At the r²SCAN level, beta-Hf2O9P2 shows an electron DOS mass mde of 6.2 m₀, an effective DOS Nc (T = 300 K) of 3.8e+20 cm⁻³, a ΔE to next CB of 0.00 eV, an effective mass (holes) of 3.3 m₀, a valence-band density-of-states effective mass of 5.4 m₀ and a valence-band effective DOS at 300 K of 3.2e+20 cm⁻³.
At the r²SCAN level, Ga8La3 (space group Immm, orthorhombic) shows a bare intraband plasma frequency ħω_p of 2.91 eV, a minimum Drude plasma frequency over polarization directions of 2.51 eV, a first (lowest) plasmon energy of 13.33 eV, an absorptance averaged over the solar spectrum in the opaque limit of 42 %, a daylight transmittance of a 10 nm film of 19 % and a spectral width of the indefinite-permittivity range of 0.00 eV.
According to r²SCAN, Ga4InZn3Ba2 (space group P-4m2, tetragonal) has a DOS at the Fermi level of 0.36 per eV per atom.
According to r²SCAN, Sc5Sb4Se (space group Immm) has an ε2 at 0.5 eV excluding the intraband (Drude) term of 6.8, an ε2 at 0.75 eV excluding the intraband (Drude) term of 8.4, an ε2 at 1 eV excluding the intraband (Drude) term of 11, an ε2 at 1.25 eV excluding the intraband (Drude) term of 11, an ε2 at 1.5 eV excluding the intraband (Drude) term of 11 and an ε2 at 2 eV excluding the intraband (Drude) term of 13.